With RPBE, we obtain for B4C (Cm) (remark: of the electrons alone, at long wavelengths) a refractive index of 2.66 and a Δn of 0.0449. As measured, B4C (trigonal, R-3m) has a refractive index of 3.231 (at 589 nm).